TaLaSbO₆ [No. 149] | LDA | density of states within about 0.2 eV of the Fermi level 0.469 states/eV per atom
PdCa₈ [No. 225] | r2SCAN (remark: doubtful) | density of states within about 0.2 eV of the Fermi level 0.862 states/eV per atom | Poisson's ratio (Hill average) 0.279 | longitudinal speed of sound in a polycrystal 4.126 km/s | transverse speed of sound in a polycrystal 2.286 km/s | elastic Debye temperature 222.3 K
MoNb₄Ti [No. 216] | LDA | density of states within about 0.2 eV of the Fermi level 1.121 states/eV per atom
Mn2Au4Pd3 [C2/m], on the lattice of Mn2Au4Cu3 | r2SCAN | density of states within about 0.2 eV of the Fermi level 0.357 states/eV per atom | spin polarisation near the Fermi level -24.87 % | largest spin moment on one atom 4.236 μB
Ni₃Pt₂Pd₂ [No. 65], at the lattice parameters of Co₂Pt₂Ni₃ | r2SCAN | density of states within about 0.2 eV of the Fermi level 0.972 states/eV per atom | spin polarisation near the Fermi level -43.34 % | largest spin moment on one atom 0.871 μB
Sn₄AuP₂ [No. 12] | SG4 | density of states within about 0.2 eV of the Fermi level 0.344 states/eV per atom
Al₅Ru₃ [No. 12] | PBEsol | density of states within about 0.2 eV of the Fermi level 0.489 states/eV per atom
Pb₃Sn₂Si₃ [No. 38] | TM (remark: doubtful: the k-mesh, or the interpolation on it, may be too coarse) | density of states within about 0.2 eV of the Fermi level 0.142 states/eV per atom
BiNiPt₆ [No. 123] | AM05 | density of states within about 0.2 eV of the Fermi level 1.419 states/eV per atom | spin polarisation near the Fermi level -45.45 % | largest spin moment on one atom 0.746 μB
Ga₂Sb₂Te₅Se [No. 1], at the lattice parameters of Ga₂Al₂Te₅Se | PBEsol | density of states within about 0.2 eV of the Fermi level 0.234 states/eV per atom
ReW₅Ta [No. 42] | LDA | density of states within about 0.2 eV of the Fermi level 0.620 states/eV per atom
TaCoAg [Cmcm] | PBEsol | density of states within about 0.2 eV of the Fermi level 0.647 states/eV per atom